Calculated properties

Compound  Symmetry  Method  Result
tetragonal V4MnRu  P4/mmm  r2SCAN  V 3d contribution to N(E_F) in states per eV per V atom 0.44; Mn 3d contribution to N(E_F) in states per eV per Mn atom 0.31; Ru 4d contribution to N(E_F) in states per eV per Ru atom 0.18
orthorhombic Y6Mn2In  Immm  r2SCAN  Y 4d contribution to N(E_F) in states per eV per Y atom 0.81; Mn 3d contribution to N(E_F) in states per eV per Mn atom 0.56; In 5s contribution to N(E_F) in states per eV per In atom 0.014; In 5p contribution to N(E_F) in states per eV per In atom 0.29
rhombohedral K8Na3Tl13  R-3m  r2SCAN  Tl 6s contribution to N(E_F) in states per eV per Tl atom 0.035; Tl 6p contribution to N(E_F) in states per eV per Tl atom 0.30
hexagonal Ca3IrIn3Ge2  P-62m  r2SCAN  Ca 3d contribution to N(E_F) in states per eV per Ca atom 0.47; Ir 5d contribution to N(E_F) in states per eV per Ir atom 0.72; In 5s contribution to N(E_F) in states per eV per In atom 0.081; In 5p contribution to N(E_F) in states per eV per In atom 0.64; Ge 4s contribution to N(E_F) in states per eV per Ge atom 0.020; Ge 4p contribution to N(E_F) in states per eV per Ge atom 0.57
tetragonal Sc2NiCu  P4/mmm  r2SCAN  Sc 3d contribution to N(E_F) in states per eV per Sc atom 0.71; Ni 3d contribution to N(E_F) in states per eV per Ni atom 0.46; Cu 3d contribution to N(E_F) in states per eV per Cu atom 0.13
Ni7Sn2SiP2  I4/mmm  r2SCAN  Ni 3d contribution to N(E_F) in states per eV per Ni atom 0.28; Sn 5s contribution to N(E_F) in states per eV per Sn atom 0.071; Sn 5p contribution to N(E_F) in states per eV per Sn atom 0.23; Si 3p contribution to N(E_F) in states per eV per Si atom 0.17; P 3p contribution to N(E_F) in states per eV per P atom 0.24
rhombohedral K4Pu3HfS8  R-3m  r²SCAN+rVV10  Pu 6d contribution to N(E_F) in states per eV per Pu atom 0.32; Pu 5f contribution to N(E_F) in states per eV per Pu atom 2.09; Hf 5d contribution to N(E_F) in states per eV per Hf atom 0.47; S 3p contribution to N(E_F) in states per eV per S atom 0.038
Sr2AgGa4Ge3  P-4m2  r2SCAN  Sr 4d contribution to N(E_F) in states per eV per Sr atom 0.26; Ag 4d contribution to N(E_F) in states per eV per Ag atom 0.054; Ga 4s contribution to N(E_F) in states per eV per Ga atom 0.096; Ga 4p contribution to N(E_F) in states per eV per Ga atom 0.28; Ge 4s contribution to N(E_F) in states per eV per Ge atom 0.066; Ge 4p contribution to N(E_F) in states per eV per Ge atom 0.17